First-principles data

| crystal | system | functional | remark | E_seg,min (from a bulk Ta substitutional site, negative if bound) [eV] |
|---|---|---|---|---|
| Si solute at the Σ5(310)[001] STGB in bcc Ta | one solute atom per 1.04 nm² | RPBE | the same calculation in r2SCAN missed its lab check | -1.17 |